formula  symmetry  system  functional  density of states within about 0.2 eV of the Fermi level [states/eV per atom]
orthorhombic Pd4Cu5  Immm, #71  (001) slab, 10.6 Å film  GGA-PBEsol  0.587